Calculated properties

formula	space group	theory	result
La3CuAg2In3	P-62m	r²SCAN	magnitude of the Cu quadrupole coupling constant 5.28 MHz; highest ν_NQR(Cu) 2.64 MHz; principal EFG component V_zz at the Ag site 8.95 ×10²¹ V/m²; asymmetry parameter η of the Ag EFG tensor 0.00; principal EFG component V_zz at the In site 6.68 ×10²¹ V/m²; asymmetry parameter η of the In EFG tensor 0.26
Ru2MoGe	P4/mmm	r²SCAN	magnitude of the Mo quadrupole coupling constant 2.97 MHz; highest ν_NQR(Mo) 0.891 MHz; principal EFG component V_zz at the Ge site -4.38 ×10²¹ V/m²; asymmetry parameter η of the Ge EFG tensor 0.00; magnitude of the Ge quadrupole coupling constant 20.8 MHz; highest ν_NQR(Ge) 3.46 MHz
CsSmZnTe3	Cmcm	r2SCAN+rVV10	magnitude of the Zn quadrupole coupling constant 8.48 MHz; highest ν_NQR(Zn) 2.44 MHz
Mg14MnCrO16	Pmmm	r2SCAN+U	magnitude of the Cr quadrupole coupling constant 31.1 MHz; highest ν_NQR(Cr) 17.7 MHz
Rb2KSbSe4	I-42m	r2SCAN+rVV10	magnitude of the K quadrupole coupling constant 3.72 MHz; highest ν_NQR(K) 1.86 MHz; principal EFG component V_zz at the Sb site -0.21 ×10²¹ V/m²; asymmetry parameter η of the Sb EFG tensor 0.00; magnitude of the Sb quadrupole coupling constant 2.77 MHz; highest ν_NQR(Sb) 0.831 MHz
HfCu2Au2	R-3m	r²SCAN	magnitude of the Cu quadrupole coupling constant 2.51 MHz; highest ν_NQR(Cu) 1.25 MHz
Ba2PdPtO6	P-3m1	r²SCAN	magnitude of the O quadrupole coupling constant 8.37 MHz; highest ν_NQR(O) 2.50 MHz
CaSc2Ni3	P4/mmm	r²SCAN	magnitude of the Sc quadrupole coupling constant 7.74 MHz; highest ν_NQR(Sc) 1.66 MHz